First-principles data

Ti in P63/mmc, Be on Ti's site
functional: r2SCAN meta-GGA
Be site moment, m(Be): 0 Bohr magnetons
shortest Be-Ti interatomic distance: 2.79 Å